First-principles data

the aqueous cleavage of the B-N bond of B(OH)2-NHB(NH2)2 (a cluster model of boron nitride) by acid hydrolysis with H3O⁺ (3 extra explicit H2O, [etchant] = 1 M, associative pathway) was studied in ωB97M-V/C-PCM//B3LYP-D4 (remark: this method missed its lab check; the change with temperature is unreliable), where its lg(k/s⁻¹) per bond from Eyring theory at 80 °C and c(etchant) = 1 mol/L equals 6.4 and its lg(k/s⁻¹) per bond from Eyring theory at 160 °C and c(etchant) = 1 mol/L equals 5.8. the oxidation of the Ge-H bond in the SiGe cluster model Ge(GeH3)2(SiH3)-H by aqueous peracetic acid (3 additional explicit water molecules, 1 M etchant, single-step oxidation) was studied in PBE0-D3(BJ)/SMD//B3LYP-D4 (remark: this method missed its lab check; the change with temperature is unreliable; B3LYP-D4 and ωB97M-V disagree, so the saddle may be misplaced; ωB97M-V's barriers for Ge and SiGe are far above those from measured etch rates), where its lg(k/s⁻¹) per bond from Eyring theory at 80 °C and c(etchant) = 1 mol/L equals -2.2. Within LC-ωPBE-D3(BJ)/SMD//B3LYP-D4, the breaking of the Hf-O bond by HCl(aq) in hafnium silicate modeled as the cluster Hf(OH)3-OSi(OH)3 (with 3 extra waters treated explicitly, 1 mol L⁻¹ preassembled etchant, metal first coordinates the incoming group) (remark: this method missed its lab check; the change with temperature is unreliable; rough, as its top isn't a saddle; the metal has fewer neighbors than in many solids, so may react far more easily than its film; the metal may hold too few waters; ωB97M-V's barriers on metals are below measured ones; forms with a further bridge, which can be much lower, were left out) is found to have a lg(k/s⁻¹) per bond from Eyring theory at 80 °C and c(preassociated etchant) = 1 mol/L of 2.1. Within r²SCAN-D4/SMD//B3LYP-D4, the aqueous oxidation of the Si-Si bond of Si(OH)3-SiH3 (a cluster model of silicon) by peracetic acid (3 further explicit waters, etchant at 1 mol/L, multistep oxidation) (remark: this method missed its lab check; the change with temperature is unreliable) is found to have a lg(k/s⁻¹) per bond from Eyring theory at 80 °C and c(etchant) = 1 mol/L of 0.1. Within DLPNO-CCSD(T)/CBS//B3LYP-D4 plus ωB97M-V/SMD solvation, aqueous Ge-Si oxidation by CH3CO3H (SiGe cluster model: GeH2(SiH3)-SiH3) (3 additional explicit water molecules, 1 M etchant, single-step oxidation) (remark: this method missed its lab check; the change with temperature is unreliable; ωB97M-V's barriers for Ge and SiGe are far above those from measured etch rates) is found to have a lg(k/s⁻¹) per bond from Eyring theory at 80 °C and c(etchant) = 1 mol/L of -5.6. Within r²SCAN-D4/SMD//B3LYP-D4, the aqueous oxidation of the Ge-H bond of Ge(GeH3)2(OH)-H (a cluster model of germanium) by H2O2 (3 further explicit waters, etchant at 1 mol/L, one-step oxidation) (remark: this method missed its lab check; the change with temperature is unreliable; B3LYP-D4 and ωB97M-V disagree, so the saddle may be misplaced; ωB97M-V's barriers for Ge and SiGe are far above those from measured etch rates) is found to have a lg(k/s⁻¹) per bond from Eyring theory at 80 °C and c(etchant) = 1 mol/L of -0.3. Within LC-ωPBE-D3(BJ)/SMD//B3LYP-D4, the aqueous cleavage of the Si-Si bond of Si(OH)3-SiH3 (a cluster model of silicon) by H3PO4 (3 further explicit waters, etchant at 1 mol/L, associative path) (remark: this method missed its lab check; the change with temperature is unreliable) is found to have a lg(k/s⁻¹) per bond from Eyring theory at 80 °C and c(etchant) = 1 mol/L of -5.7 and a lg(k/s⁻¹) per bond from Eyring theory at 160 °C and c(etchant) = 1 mol/L of -4.2. the aqueous cleavage of the Si-N bond of Si(OH)-NH at a corner of the cage Si4(NH)6, whose other corners bear H (a cluster model of silicon nitride) by acid hydrolysis with H3O⁺ (3 extra explicit H2O, [etchant] = 1 M, associative pathway) was studied in LC-ωPBE-D3(BJ)/SMD//B3LYP-D4 (remark: this method missed its lab check; the change with temperature is unreliable; ωB97M-V's Si-N barriers are far below those from measured etch rates), where its lg(k/s⁻¹) per bond from Eyring theory at 80 °C and c(etchant) = 1 mol/L equals 10.3 and its lg(k/s⁻¹) per bond from Eyring theory at 160 °C and c(etchant) = 1 mol/L equals 9.8.